Computed values

According to DFT-r2SCAN, tetragonal Hf8 Mg3 N16 Sc1 Ti4 (I4/mmm) has a magnetic moment per atom of 0.0 μB per atom.
According to DFT (LDA), tetragonal Ge1 Pt5 Sc1 (P4/mmm) has a magnetic moment per atom of 0.0 μB per atom.
According to DFT-r2SCAN, monoclinic F1 O4 Sc3 (Cc) has a calculated density of 3.66 g/cc, a signed distance to the hull of all other phases (positive above) of 83 meV atom⁻¹ and a cohesive energy (E_coh) of 6.90 eV/atom.
At the r2SCAN+U level, triclinic Ba11 Bi1 Cu6 O36 W6 (P1) shows a magnetic moment per atom of 0.0 μB per atom.
According to r2SCAN+rVV10, monoclinic O8 Tl1 V3 (P21/m) has a K0 of 42 GPa.
At the DFT-r2SCAN level, Sc3Zr6Hg4B16 (P3m1) shows a calculated density of 7.57 g/cc, a signed distance to the hull of all other phases (positive above) of 19 meV atom⁻¹, a cohesive energy (E_coh) of 5.95 eV/atom and a DOS(EF) of 0.21 per eV per atom.
At the DFT-r2SCAN level, orthorhombic Cs1 Cu1 Hf1 Se3 (Cmcm) shows a formation energy per atom of -1.3 eV/atom.
At the DFT-HSE06 level, rhombohedral Cr5 S9 (R-3m) shows a computed Eg of 0.0 eV.
According to DFT-r2SCAN, orthorhombic Ca1 Cu2 Ga5 (Immm) has a magnetic moment per atom of 0.0 μB per atom.
According to DFT-r2SCAN, Zr16Cd5Ga5N8 (R3m) has a formation energy per atom of -1.1 eV/atom.
At the DD-RSH-CAM with spin-orbit coupling level, tetragonal Bi2 O8 S1 Si1 (I-4) shows a computed bandgap difference (lowest direct − fundamental, DD-RSH-CAM) of 0.00 eV.
At the DFT-r2SCAN level, tetragonal Ho5 Ir4 Si10 (P4/mbm) (face: (0 0 1)) shows a contribution of {001} to the surface area of the equilibrium crystal shape (ECS) of 0.0 %.
According to r2SCAN+rVV10, hexagonal As3 Cs1 Th2 (P63/mmc) has an average volume per atom of 33 Å³ per atom.
According to DFT-r2SCAN, Y6Hf7P14 (R-3) has a magnetic moment per atom of 0.0 μB per atom.
According to r2SCAN+rVV10, AcCuSb2 (I4/mmm) has a formation energy per atom of -0.8 eV/atom.
According to DFT-r2SCAN, tetragonal Pr1 Ru2 Si2 (I4/mmm) has a calculated density of 7.57 g/cc, a signed distance to the hull of all other phases (positive above) of -176 meV atom⁻¹ and a DOS(EF) of 0.41 per eV per atom.
At the HSE06+D3 level, orthorhombic SiS2 shows a formation energy per atom of -0.7 eV/atom. Measurements on it find a formation enthalpy of -250.6 kJ/mol, or -0.8658 eV/atom (298 K).
At the DFT-r2SCAN level, monoclinic C40 Si39 Ti1 (Pm) shows a K0 of 226 GPa.
According to DFT-r2SCAN, monoclinic Ge2 O6 Ti1 (C2/c) has a computed Eg^dir of 3.87 eV.
At the r2SCAN+rVV10 level, orthorhombic Cs2 O4 W1 (Cmcm) shows an average volume per atom of 24 Å³ per atom.
According to r2SCAN+rVV10, rhombohedral P2 Sn2 Yb1 (R-3m) has an average volume per atom of 24 Å³ per atom.
At the DFT-r2SCAN level, the trigonal Co3 Ga1 Mn2(10-14) surface (P-3m1) shows a WF of 4.4 eV.
At the DD-r2SCANH with spin-orbit coupling level, orthorhombic Be3 Te4 Zn1 (Pmn21) shows a computed Eg of 2.6 eV.
At the the study of doping limits (r2SCAN, against HSE06's band edges) level, trigonal Bi1 O6 Sb1 Sr1 (P312) shows a lowest Fermi level attainable by p-type doping, referenced to the VBM of 1.68 eV and an n-type dopability limit below the conduction-band minimum (CBM) of -0.85 eV.
At the r2SCAN+rVV10 level, orthorhombic Ag1 Au1 Ba3 (Pnma) shows a formation energy per atom of -0.4 eV/atom.
According to G0W0@r2SCAN, triclinic Bi5 F1 N4 O19 Pb1 (P1) has a computed G0W0 band gap of 2.73 eV.
According to r2SCAN+D4, the rhombohedral Cu1 Te1(10-11) surface (R-3m) has a surface energy γ of 0.3 J/m^2.
According to DFT-r2SCAN, rhombohedral B2 Ba1 O6 Th1 (R-3) has a magnetic moment per atom of 0.0 μB per atom.
According to r2SCAN+U+rVV10, Cu2Ti5O12 (P21/c) has an average volume per atom of 10 Å³ per atom.
At the r2SCAN, against HSE06's band edges level, a H interstitial in cubic Ag3 Ta1 Te4 (P-43m) shows a position of the defect's donor level below E_CBM of 1.38 eV, an acceptor CTL w.r.t. VBM of 0.78 eV, a depth ΔE of the deepest defect level from the closer of Ec and Ev of 0.78 eV and a formation energy of interstitial H⁺ with the Fermi level at the valence band maximum of 1.46 eV.
According to DFT-r2SCAN, hexagonal O1 Ra1 (P63/mmc) has a formation energy per atom of -2.5 eV/atom.
At the DFT-r2SCAN level, TiO(SO4) (Pnma) shows an energy gain on self-trapping of an excess electron of 0.69 eV, a self-trapped electron level depth of 1.57 eV and an E_CBM − E_level for an electron self-trapped on titanium of 1.57 eV.